Calculated properties

At the AM05 level, Pb2HgSeTe2 [I4/mmm] (remark: doubtful: it includes the strain energy of another functional's geometry) shows a formation energy per atom of -0.2 eV/atom.
At the PBEsol+DMFT level, Hg2CuTi-type Mn₂CoGe (under uniaxial strain of +1.2% in the [110] direction) shows a calculated energy band gap of 0.0 eV.
At the OFR2 level, W2CoAl3 [R-3m] (remark: doubtful: it includes the strain energy of another functional's geometry) shows a formation energy per atom of -0.3 eV/atom.
At the r²SCAN level, Fe₂Ni₉Pb [P4/mmm] shows a cell volume per atom of 12 Å³ per atom.
At the OFR2 level, V₄Co₅Sb₅ [I4̄] (remark: doubtful: it includes the strain energy of another functional's geometry) shows a formation energy per atom of -0.3 eV/atom.
At the r²SCAN level, Cr₃Al₂B₂ [Cmmm] (biaxially strained by -1% in the (001) plane) (remark: not the ground state) shows a density of states within about 0.2 eV of the Fermi energy of 0.343 states/eV per atom, a spin polarization around the Fermi energy of -65.65 %, a largest atomic spin magnetic moment of 2.579 μ_B, a strain energy of 2.873 meV/atom and a ⟨σ_∥⟩ (tension positive) of -4.285 GPa.
At the GW (G0W0@r2SCAN) level, PbMn₂STe₂ [Imm2] (remark: not the ground state) shows a calculated energy band gap of 1.2 eV.
At the r²SCAN level, MgCdS₂ [Cm] shows a calculated direct band gap of 2.618 eV.
According to GGA-PBEsol, Cd₂MgSe₂Te [P3m1] has an energy at which optical absorption first reaches 10 per micrometre of 2.437 eV, a R at 589 nm of 24.36 %, a n at 589 nm of 2.901, an extinction coefficient at 589 nm of 0.350, a n at 193 nm of 1.988 and an extinction coefficient at 193 nm of 1.987.
At the GGA-PBEsol level, RhNi₂Pt₂ [C2/m] shows a magnetic moment per atom of 0.4 μB/atom.
According to WC, FeGe2 [I4/mcm] (+1.5% uniaxial strain along [001]) has a magnetic moment per atom of 0.4 μB/atom.
According to GW (G0W0@r2SCAN), Cd₃HgSeS₃ [P1] has a calculated energy band gap of 1.2 eV.
At the rev-vdW-DF2 level, SrLi₂Au₂Al₂ [R3̄m] shows a density of states within about 0.2 eV of the Fermi energy of 0.457 states/eV per atom.
According to RPA@r2SCAN, AuPd₄ [Immm] has a formation energy per atom of 0.0 eV/atom.
According to DD-RSH-CAM, C₄H₂N₄S₄ [C2/c] (under 4.5 GPa pressure) has a calculated direct band gap of 5.244 eV.
At the GGA-PBEsol level, YbRu3B2 [P6/mmm] (remark: doubtful: two programs disagree under PBEsol) shows a formation energy per atom of -0.4 eV/atom.